DFT results

| compound | symmetry | case | method | Pt displacement from the ideal lattice site [Å] |
|---|---|---|---|---|
| ZnInGaO₄ (IGZO) | R3m | Pt-for-Ga substitution, ordered cell, neutral defect with 1 unpaired spin | DFT-r2SCAN | 0.25 |